DFT results

triclinic In$_5$SnSb$_3$Te [P1] (uniaxially strained by -3.6% along [010]) was studied in r2SCAN meta-GGA, where its cell volume per atom equals 35.2 Å^3/atom.